Simulation summary

compound  symmetry  theory  remark  E_mix (ref. Sr2ZnPAs and Sr2CdPAs, both P21/m) [meV per atom]
Sr4ZnCdP2As2  Pm  MACE-MPA-0 (machine-learned potential)  doubtful: the cell and its end members may not have kept one structure  5.649